Computed values

| Formula | Space group | System | Functional | Remark | Result |
|---|---|---|---|---|---|
| Ti2Mo2S5Se3 | P3m1 | strained +3.38% in shear between [11-20] and [1-100] | optB88-vdW | - | D(E) averaged from about 0.4 eV below to about 0.4 eV above E_F 0.284 states/eV per atom |
| intermetallic ScAlRh2 | Immm | - | optB88-vdW | - | D(E) averaged from about 0.4 eV below to about 0.4 eV above E_F 0.242 states/eV per atom |
| intermetallic Mg2HfTiAg8 | Immm | - | DFT-LDA | - | D(E) averaged from about 0.4 eV below to about 0.4 eV above E_F 0.445 states/eV per atom |
| intermetallic NiIn2 | Fm-3m | - | MS1 | doubtful | D(E) averaged from about 0.4 eV below to about 0.4 eV above E_F 0.404 states/eV per atom |
| ScTi2Nb3Mo3Ga3 | Cmm2 | - | MS-PBEl | - | D(E) averaged from about 0.4 eV below to about 0.4 eV above E_F 0.552 states/eV per atom; mixing enthalpy with respect to P4mm TiNbMoGa and P4mm ScNbMoGa 7.745 meV per atom |
| intermetallic CrAu2 | Fmmm | - | GGA-PBEsol | - | D(E) averaged from about 0.4 eV below to about 0.4 eV above E_F 0.547 states/eV per atom; highest spin magnetic moment among all atomic sites 3.297 μ_B |
| TiTe (titanium telluride) | Pnma | - | HSE | - | D(E) averaged from about 0.4 eV below to about 0.4 eV above E_F 0.387 states/eV per atom |
| AuNiO2 (gold nickel oxide) | R-3m | - | DFT-LDA | - | D(E) averaged from about 0.4 eV below to about 0.4 eV above E_F 0.656 states/eV per atom; degree of spin polarisation around E_F 27.62 %; highest spin magnetic moment among all atomic sites 0.468 μ_B |
| Sc2ZnAl3 | P63/mmc | - | r²SCAN+D3(BJ)-ATM+SOC | - | D(E) averaged from about 0.4 eV below to about 0.4 eV above E_F 0.640 states/eV per atom |
| intermetallic W2VMo3Cr2 | I4mm | - | HSE | - | D(E) averaged from about 0.4 eV below to about 0.4 eV above E_F 0.404 states/eV per atom; Hill shear modulus 134.5 GPa; aggregate Young's modulus Y (VRH) 349.2 GPa; maximum zone-centre phonon frequency ω_max of the modelled cell 333.3 cm-1; mixing enthalpy with respect to P4mm WMo2Cr and P4mm WV2Cr -37.43 meV per atom; Poisson's ratio (Voigt–Reuss–Hill average) 0.298 |
| Sc2RuIr | Cmmm | - | r²SCAN+rVV10 | - | D(E) averaged from about 0.4 eV below to about 0.4 eV above E_F 0.463 states/eV per atom |
| LaCo2As2 (lanthanum cobalt arsenide) | Fmmm | - | DFT-LDA | - | D(E) averaged from about 0.4 eV below to about 0.4 eV above E_F 0.831 states/eV per atom; degree of spin polarisation around E_F -17.53 %; highest spin magnetic moment among all atomic sites 0.762 μ_B |
| VW2NbSi8 (vanadium tungsten niobium silicide) | P4/mmm | - | GGA-PBEsol | - | D(E) averaged from about 0.4 eV below to about 0.4 eV above E_F 0.273 states/eV per atom; Hill shear modulus 171.3 GPa; aggregate Young's modulus Y (VRH) 402.9 GPa; second-order elastic constant C11 339.8 GPa; second-order elastic constant C12 152.8 GPa; second-order elastic constant C13 100.4 GPa |
| Sn4Ge3PbSi2 | R3m | - | MS2 | - | D(E) averaged from about 0.4 eV below to about 0.4 eV above E_F 0.112 states/eV per atom |
| intermetallic YSc3Ag6 | Amm2 | - | AM05 | - | D(E) averaged from about 0.4 eV below to about 0.4 eV above E_F 0.735 states/eV per atom |
| RuGa2 | P4/mmm | - | r²SCAN | - | D(E) averaged from about 0.4 eV below to about 0.4 eV above E_F 0.365 states/eV per atom; maximum zone-centre phonon frequency ω_max of the modelled cell 318.9 cm-1; unscreened plasma energy averaged over polarisation directions 6.635 eV; in-plane Drude plasma frequency 6.915 eV; Drude ħω_p (c-axis component) 6.036 eV; orientationally averaged ρλ figure of merit 10.22 10⁻¹⁶ Ω m² |